Calculated properties

Within PW91, the (001) surface of Ni2Cu3 in C2/m (10.6 Å film) is found to have a magnetization M of 0.1 μ_B/atom.